Al4HfZr2C6 [R3m], Cd_Al (site 2 of 4), site fraction 1/16 by DFT (PBEsol) -> substitution energy E_sub 3.18 eV
TiPtPdAu [I-4m2], (1 0 0) surface plane, film 7.9 angstroms in thickness by PET-OMat-S (machine-learned potential) -> surface energy γ 1.76 J m⁻²